Simulation summary

compound	space group	system	functional	remark	result	measured
ordered In₀.₂₅Al₀.₇₅P	No. 115	V_In⁰, 64-atom simulation cell	DFT (PBEsol)	-	total spin moment per cell 0.998 μ_B; largest on-site spin moment 0.103 μ_B	-
Ta₃Co₄Ge₂Si₂	No. 71	-	PET-OMat-S (machine-learned potential)	-	E_form -0.47 eV/atom	-
Mn2CoB2	Cmmm	Ni substituting for Mn, 12.5% Ni	WC	-	density of states within about 0.4 eV of the Fermi energy 0.705 states/eV per atom; spin polarization ratio near the Fermi energy -6.88 %; total spin moment per cell 18.15 μ_B; largest on-site spin moment 2.089 μ_B	-
MgIn₈ intermetallic	No. 139	Zn_Mg, 1 out of 4	SOGGA	doubtful	density of states within about 0.4 eV of the Fermi energy 0.470 states/eV per atom	-
TiNb2Mo3	Amm2	(010) surface, 4.6 Å film	DFT (PBEsol)	-	surface energy γ 2.64 J/m2	-
Pd₅Ag₂Bi intermetallic	No. 12	Pd_Bi⁰, 32-atom simulation cell	DFT (PBEsol)	-	density of states within about 0.4 eV of the Fermi energy 0.716 states/eV per atom	-
NbO	Pm-3m	Ag substituting for Nb, 1 in 12	PBEsol+DMFT	-	largest long-lived d-shell local moment in the paramagnetic state 0.140 μ_B; maximum equal-time d-shell moment 1.588 μ_B	-
FePd₄Co₃Pt intermetallic	No. 8	-	HSE06 hybrid DFT	-	theoretical electronic band gap 0.00 eV	-
bcc Fe	-	(110)-oriented surface, 7.9 Å thick layer	MEAM (force field)	-	surface energy γ 2.35 J/m2	Fe (δ, Im-3m): mean surface energy = 1.91 J/m² (at melting point, in argon, zero creep)
ordered FeGa₀.₅Al₀.₅	No. 225	-	AM05	-	density of states within about 0.4 eV of the Fermi energy 1.144 states/eV per atom; spin polarization ratio near the Fermi energy -55.05 %; largest on-site spin moment 0.681 μ_B	-
HfSn3S5Se3	Pm	sheet, 2 layers	r2SCAN+D3(BJ)	-	directionally averaged hole effective mass (harmonic mean) 0.324 m0	-
PtNi4CuAl4	Amm2	-	r2SCAN meta-GGA	-	density of states within about 0.2 eV of the Fermi energy 0.485 states/eV per atom	-